Zn₃BeSe₄ in #215 was studied in hybrid DFT (HSE06), where its calculated band gap equals 3.05 eV.

Within DFT (r2SCAN), Cu₆₄N in #225 (no spin) is found to have a calculated band gap of 0.00 eV.

PdRh₂Te₆ in #12 was studied in DFT (r2SCAN), where its calculated band gap equals 0.00 eV.

Ag₄CdGe₂S₇ in #9 was studied in DD-r2SCANH with spin-orbit coupling, where its calculated band gap equals 2.10 eV.

Bi₂SiSe₄ in #166 was studied in hybrid DFT (HSE06), where its calculated band gap equals 0.64 eV.

CdIn₄Sb₄Se in #160 (start: HSE06) was studied in GW (G0W0 from HSE06), where its calculated band gap equals 0.31 eV.

Within DD-RSH-CAM with spin-orbit coupling, AgMg₂GaTe₄ in #121 is found to have a calculated band gap of 2.43 eV.

Ba₂PbB₆O₁₂ in #167 was studied in hybrid DFT (HSE06), where its calculated band gap equals 5.43 eV.

La₁₂Sb₃AsO₂₈ in #12 was studied in r2SCANh, where its calculated band gap equals 4.42 eV.

Within PBE0, BaSrZrSnO₆ in #216 is found to have a calculated band gap of 6.84 eV.

CaTm₂Ge₄O₁₂ in #67 was studied in hybrid DFT (HSE06) (remark: 4f levels left out), where its calculated band gap equals 5.20 eV.

NdBO3 in Pnma was studied in DD-r2SCANH (remark: 4f levels left out), where its calculated band gap equals 7.79 eV.